Simulation summary

bare Ru(0001) surface, reaction Ru(chd)(CO)3 → C9H7O3Ru* + H* (by C-H scission; Ru(chd)(CO)3 = tricarbonyl(1,3-cyclohexadiene)ruthenium) at a full inhibitor layer of (dimethylamino)trimethylsilane (bound by SiMe3(NMe2) → SiC5H14N* + ½ H2; 1.9 per nm²), surface cell area 1.57 nm² / r2SCAN+rVV10 (remark: not checked against measurements; the inhibitors move aside, over an unknown barrier) / ΔE<sub>rxn</sub> (separated reactants → adsorbed products) -2.52 eV
Si(CH<sub>3</sub>)(OC(CH<sub>3</sub>)(CHC(CH<sub>3</sub>)(O)))* → SiOC(CH<sub>3</sub>)(CHC(CH<sub>3</sub>)(O))* + CH<sub>3</sub>* on Mo(110) / r2SCAN+rVV10//rev-vdW-DF2 (remark: not checked against measurements) / reaction energy E<sub>rxn</sub>, non-interacting separate adsorbates 0.21 eV